Within DFT-LDA, Hf3Zr3RuBi2 [P-62m, #189] is found to have a density of states within about 0.2 eV of the Fermi level of 0.949 states/eV per atom.